MS-B86bl run on BaAg2Al2 (space group I4/mmm), neutral Ba vacancy, 25-atom cell, from the pure elements (remark: doubtful: it includes the strain energy of another functional's geometry) finished: formation energy = 3.26 eV
r2SCAN+D3(BJ) run on Hf5In3 (space group Cmmm, no. 65), neutral boron in an interstitial position, 32-atom cell, Hf-rich finished: formation energy = -0.62 eV